DFT results

| Compound | System | Functional | Remark | Result |
|---|---|---|---|---|
| amorphous In-Ga-Zn-O (In:Ga:Zn = 2:3:1) | O atom (bonded to 2 Ga and 1 Zn; to 3 Ga without the defect; 2.54 Å from the defect) at an O vacancy (charge 0; the missing O was bonded to 2 In, 1 Ga and 1 Zn; nearest metals Zn at 1.4 Å, In at 1.8 Å, In at 2.3 Å, Ga at 2.7 Å and Ga at 3.8 Å) | LAK on r2SCAN geometries | such values missed their lab check; a learned potential made the glass; the sign means little, as η is near 1 | quadrupole coupling C_Q of ¹⁷O -3.31 MHz |
| amorphous In-Ga-Zn-O (In:Ga:Zn = 5:1:6) | O atom (bonded to 1 In and 3 Zn; 3.69 Å from the defect) at an O vacancy (charge +2; the missing O was bonded to 2 In and 1 Ga; nearest metals Ga at 1.8 Å, In at 2.4 Å, In at 2.6 Å, Zn at 3.2 Å and In at 3.5 Å) | LAK on r2SCAN geometries | such values missed their lab check; a learned potential made the glass | quadrupole coupling C_Q of ¹⁷O 3.01 MHz |
| amorphous oxide of In and Ga in the atomic ratio 1:1 | O atom (bonded to 3 In at 2.04 to 2.14 Å), undefected host, quenched structure no. 5 | r2SCAN with semicore states | such values missed their lab check; a learned potential made the glass | quadrupole coupling C_Q of ¹⁷O 6.50 MHz |
| amorphous oxide of Ga and Zn in the atomic ratio 5:1 | O atom (bonded to 3 Ga; 2.64 Å from the defect) at an O vacancy (charge +2; the missing O was bonded to 3 Ga; nearest metals Ga at 1.8 Å, Ga at 1.9 Å, Ga at 2.6 Å, Ga at 3.2 Å and Ga at 3.3 Å) | LAK on r2SCAN geometries | such values missed their lab check; a learned potential made the glass; includes a lasting rearrangement of the glass | quadrupole coupling C_Q of ¹⁷O 5.36 MHz |
| amorphous oxide of Ga and Zn in the atomic ratio 2:1 | O atom (bonded to 2 Ga and 1 Zn; 1.97 Å from the defect) at interstitial H (charge -1; as a hydroxyl; nearest metals Ga at 2.4 Å, Ga at 2.5 Å, Ga at 2.6 Å, Ga at 2.8 Å and Zn at 3.0 Å) | r2SCAN meta-GGA | such values missed their lab check; a learned potential made the glass; metals trap two of the electrons; includes a lasting rearrangement of the glass | quadrupole coupling C_Q of ¹⁷O 5.25 MHz; field-gradient asymmetry η 0.50 |
| amorphous oxide of In and Zn in the atomic ratio 1:5 | O atom (bonded to 1 In and 3 Zn; 3.71 Å from the defect) at an O vacancy holding one H (charge -1; as H on metal; the missing O was bonded to 1 In and 3 Zn; nearest metals Zn at 1.7 Å, Zn at 1.9 Å, In at 2.1 Å, Zn at 2.6 Å and Zn at 2.9 Å) | r2SCAN meta-GGA | such values missed their lab check; a learned potential made the glass; it may ionize in a larger cell; metals trap two of the electrons, and in HSE06 such forms are almost never as stable as charge +1; the sign means little, as η is near 1 | quadrupole coupling C_Q of ¹⁷O -2.44 MHz; field-gradient asymmetry η 0.99 |
| amorphous In-Ga-Zn-O (In:Ga:Zn = 2:1:2) | O atom (bonded to 2 In, 1 Ga and 1 Zn; to 1 In, 1 Ga and 1 Zn without the defect; 3.74 Å from the defect) at an O vacancy (charge +2; the missing O was bonded to 2 In, 1 Ga and 1 Zn; nearest metals Ga at 1.6 Å, Zn at 2.1 Å, In at 2.6 Å, In at 2.8 Å and Zn at 3.4 Å) | HSE06 on r2SCAN geometries | such values missed their lab check; a learned potential made the glass | quadrupole coupling C_Q of ¹⁷O 3.02 MHz |
| amorphous Ga-Zn oxide (Ga:Zn = 1:1) | O atom (bonded to 1 Ga and 2 Zn; to 2 Ga and 1 Zn without the defect; 3.76 Å from the defect) at interstitial H (charge -1; as a hydroxyl; nearest metals Ga at 2.4 Å, Ga at 2.6 Å, Zn at 2.7 Å, Ga at 2.8 Å and Ga at 2.8 Å) | LAK on r2SCAN geometries | such values missed their lab check; a learned potential made the glass; metals trap two of the electrons | quadrupole coupling C_Q of ¹⁷O 4.58 MHz |
| amorphous Ga2O3 | O atom (bonded to 3 Ga; 3.64 Å from the defect) (the higher in coupling of 2 such) at an O vacancy holding two H (charge +2; as one H on metal and a hydroxyl; the missing O was bonded to 3 Ga; nearest metals Ga at 1.9 Å, Ga at 2.3 Å, Ga at 2.5 Å, Ga at 2.7 Å and Ga at 2.9 Å) | r2SCAN meta-GGA | such values missed their lab check; a learned potential made the glass | quadrupole coupling C_Q of ¹⁷O 5.62 MHz; field-gradient asymmetry η 0.66 |
| amorphous oxide of In and Ga in the atomic ratio 2:1 | O atom (bonded to 3 In and 1 Ga; 2.69 Å from the defect) at an O vacancy holding one H (charge -1; as H on metal; the missing O was bonded to 2 In and 1 Ga; nearest metals Ga at 1.8 Å, In at 2.0 Å, In at 2.4 Å, In at 3.4 Å and In at 3.5 Å) | LAK on r2SCAN geometries | such values missed their lab check; a learned potential made the glass; it may ionize in a larger cell; metals trap two of the electrons, and in HSE06 such forms are almost never as stable as charge +1; includes a lasting rearrangement of the glass | quadrupole coupling C_Q of ¹⁷O 2.15 MHz |
| amorphous Ga-Zn oxide (Ga:Zn = 1:2) | O atom (bonded to 1 Ga and 3 Zn; 3.15 Å from the defect) at interstitial H (charge -1; as H on metal; nearest metals Zn at 1.6 Å, Zn at 2.0 Å, Zn at 2.4 Å, Ga at 2.5 Å and Ga at 2.9 Å) | LAK on r2SCAN geometries | such values missed their lab check; a learned potential made the glass; usually not the lowest form at this charge; includes a lasting rearrangement of the glass | quadrupole coupling C_Q of ¹⁷O 2.42 MHz |
| amorphous oxide of In and Ga in the atomic ratio 1:5 | O atom (bonded to 2 In and 2 Ga; 3.66 Å from the defect) at an O vacancy with one H 2.2 Å away (charge -1; as H on metal; the missing O was bonded to 3 Ga; the metals nearest to the vacant site are Ga at 1.5 Å, Ga at 1.6 Å, Ga at 2.2 Å, In at 3.2 Å and Ga at 3.4 Å) | LAK on r2SCAN geometries | such values missed their lab check; a learned potential made the glass; metals trap two of the electrons, and in HSE06 such forms are almost never as stable as charge +1 | quadrupole coupling C_Q of ¹⁷O -1.86 MHz |
| amorphous In2O3 | O atom (bonded to 3 In; 3.70 Å from the defect) at interstitial H (charge -1; as a hydroxyl; nearest metals In at 2.5 Å, In at 2.7 Å, In at 2.9 Å, In at 2.9 Å and In at 3.1 Å) | HSE06 on r2SCAN geometries | such values missed their lab check; a learned potential made the glass; the structure isn't a minimum in HSE06; it may ionize in a larger cell; metals trap two of the electrons, and in HSE06 such forms are almost never as stable as charge +1 | quadrupole coupling C_Q of ¹⁷O 5.47 MHz |
| amorphous In-Ga-Zn-O (In:Ga:Zn = 1:4:1) | O atom (bonded to 3 Ga; 2.75 Å from the defect) (the higher in coupling of 2 such) at interstitial H (charge -1; as H on metal; nearest metals Ga at 1.7 Å, Zn at 1.8 Å, Ga at 2.8 Å, Ga at 3.0 Å and Ga at 3.1 Å) | r2SCAN meta-GGA | such values missed their lab check; a learned potential made the glass; usually not the lowest form at this charge | quadrupole coupling C_Q of ¹⁷O 4.42 MHz; field-gradient asymmetry η 0.38 |
| amorphous In-Ga-Zn-O (In:Ga:Zn = 3:1:1) | O atom (bonded to 3 In; 3.20 Å from the defect) at interstitial H (charge +1; as a hydroxyl; nearest metals Ga at 2.4 Å, In at 2.6 Å, Ga at 2.6 Å, In at 2.9 Å and In at 2.9 Å) | LAK on r2SCAN geometries | such values missed their lab check; a learned potential made the glass | quadrupole coupling C_Q of ¹⁷O 4.32 MHz |
| amorphous In-Ga-Zn-O (In:Ga:Zn = 1:1:2) | O atom (bonded to 2 In and 2 Zn; to 1 In and 3 Zn without the defect; 3.24 Å from the defect) at an O vacancy with one H 3.7 Å away (charge -1; as H on metal; the missing O was bonded to 2 Ga and 1 Zn; the metals nearest to the vacant site are Zn at 1.4 Å, In at 1.9 Å, Zn at 2.3 Å, Ga at 3.0 Å and Zn at 3.3 Å) | HSE06 on r2SCAN geometries | such values missed their lab check; a learned potential made the glass; metals trap two of the electrons, and in HSE06 such forms are almost never as stable as charge +1 | quadrupole coupling C_Q of ¹⁷O 4.35 MHz |
| amorphous In-Ga-Zn-O (In:Ga:Zn = 1:2:1) | O atom (bonded to 3 In and 1 Ga; 3.98 Å from the defect) at an O vacancy holding one H (charge +1; as H on metal; the missing O was bonded to 1 In and 2 Zn; nearest metals Zn at 1.9 Å, In at 1.9 Å, Zn at 1.9 Å, Ga at 3.5 Å and Ga at 3.7 Å) | LAK on r2SCAN geometries | such values missed their lab check; a learned potential made the glass; includes a lasting rearrangement of the glass | quadrupole coupling C_Q of ¹⁷O 2.38 MHz |
| amorphous oxide of In and Zn in the atomic ratio 2:1 | O atom (bonded to 2 In and 2 Zn at 1.95 to 2.51 Å), undefected host, quenched structure no. 7 | r2SCAN with semicore states | such values missed their lab check; a learned potential made the glass | quadrupole coupling C_Q of ¹⁷O 2.39 MHz |
| amorphous In-Ga-Zn-O (In:Ga:Zn = 3:2:1) | O atom (bonded to 1 In, 1 Ga and 1 Zn; 3.19 Å from the defect) at an O vacancy (charge +2; the missing O was bonded to 1 In, 1 Ga and 2 Zn; nearest metals In at 2.2 Å, Zn at 2.3 Å, Ga at 2.5 Å, Zn at 2.6 Å and In at 3.6 Å) | r2SCAN meta-GGA | such values missed their lab check; a learned potential made the glass; includes a lasting rearrangement of the glass; the sign means little, as η is near 1 | quadrupole coupling C_Q of ¹⁷O 4.83 MHz; field-gradient asymmetry η 0.91 |
| amorphous In-Zn oxide (In:Zn = 5:1) | O atom (bonded to 3 In and 1 Zn at 1.93 to 2.31 Å), defect-free, quenched sample 7 | LAK on r2SCAN geometries | such values missed their lab check; a learned potential made the glass | quadrupole coupling C_Q of ¹⁷O 1.26 MHz |
| amorphous In-Ga-Zn-O (In:Ga:Zn = 4:1:1) | O atom (bonded to 1 In and 2 Ga; to 2 In and 2 Ga without the defect; 3.87 Å from the defect) at an O vacancy (charge +2; the missing O was bonded to 2 In and 1 Ga; nearest metals Ga at 2.2 Å, In at 2.3 Å, In at 2.4 Å, Zn at 3.0 Å and In at 3.0 Å) | LAK on r2SCAN geometries | such values missed their lab check; a learned potential made the glass; includes a lasting rearrangement of the glass | quadrupole coupling C_Q of ¹⁷O 5.62 MHz |
| amorphous In-Ga-Zn-O (In:Ga:Zn = 1:1:4) | O atom (bonded to 4 Zn; 3.11 Å from the defect) at interstitial H (charge -1; as a hydroxyl; nearest metals Zn at 2.3 Å, Zn at 2.5 Å, Zn at 2.5 Å, Zn at 2.6 Å and Zn at 2.9 Å) | r2SCAN meta-GGA | such values missed their lab check; a learned potential made the glass; metals trap two of the electrons, and in HSE06 such forms are almost never as stable as charge +1; includes a lasting rearrangement of the glass | quadrupole coupling C_Q of ¹⁷O -1.92 MHz; field-gradient asymmetry η 0.51 |
| amorphous In-Ga oxide (In:Ga = 1:2) | O atom (bonded to 3 Ga; 3.14 Å from the defect) at an O vacancy holding one H (charge -1; as H on metal; the missing O was bonded to 2 In and 2 Ga; nearest metals In at 1.8 Å, Ga at 2.0 Å, In at 2.1 Å, Ga at 2.5 Å and Ga at 3.7 Å) | r2SCAN meta-GGA | such values missed their lab check; a learned potential made the glass; metals trap two of the electrons, and in HSE06 such forms are almost never as stable as charge +1 | quadrupole coupling C_Q of ¹⁷O 6.44 MHz; field-gradient asymmetry η 0.08 |
| non-crystalline InGaZnO4 formed by cooling at 3 kelvin per picosecond | O atom (bonded to 2 In and 1 Zn; 2.71 Å from the defect) at an O vacancy holding one H (charge -1; as H on metal; the missing O was bonded to 2 Ga and 2 Zn; nearest metals Ga at 1.6 Å, Zn at 1.7 Å, Zn at 2.0 Å, Ga at 2.5 Å and Zn at 3.4 Å) | HSE06 on r2SCAN geometries | such values missed their lab check; a learned potential made the glass; it may ionize in a larger cell; metals trap two of the electrons, and in HSE06 such forms are almost never as stable as charge +1; the sign means little, as η is near 1 | quadrupole coupling C_Q of ¹⁷O 4.96 MHz |
| amorphous In-Ga-Zn-O (In:Ga:Zn = 5:1:3) | O atom (bonded to 4 In; 3.47 Å from the defect) at an O vacancy with one H 2.5 Å away (charge -1; as H on metal; the missing O was bonded to 3 In and 1 Zn; the metals nearest to the vacant site are In at 1.6 Å, In at 1.8 Å, Zn at 2.7 Å, In at 2.7 Å and In at 3.3 Å) | HSE06 on r2SCAN geometries | such values missed their lab check; a learned potential made the glass; metals trap two of the electrons, and in HSE06 such forms are almost never as stable as charge +1 | quadrupole coupling C_Q of ¹⁷O 3.98 MHz |
| amorphous In-Ga-Zn-O (In:Ga:Zn = 1:3:6) | O atom (bonded to 2 Ga and 1 Zn; 3.20 Å from the defect) at an O vacancy (charge 0; the missing O was bonded to 4 Zn; nearest metals Zn at 1.6 Å, Zn at 1.8 Å, Zn at 1.8 Å, Zn at 2.9 Å and Zn at 3.1 Å) | r2SCAN meta-GGA | such values missed their lab check; a learned potential made the glass | quadrupole coupling C_Q of ¹⁷O 5.88 MHz; field-gradient asymmetry η 0.13 |
| amorphous In-Ga-Zn oxide (In:Ga:Zn = 1:3:2) | O atom (bonded to 1 Ga and 2 Zn; 3.75 Å from the defect) at an O vacancy (charge 0; the missing O was bonded to 2 Ga and 1 Zn; nearest metals Ga at 1.7 Å, Ga at 1.7 Å, Zn at 2.8 Å, Ga at 3.2 Å and Ga at 3.3 Å) | LAK on r2SCAN geometries | such values missed their lab check; a learned potential made the glass | quadrupole coupling C_Q of ¹⁷O 4.60 MHz |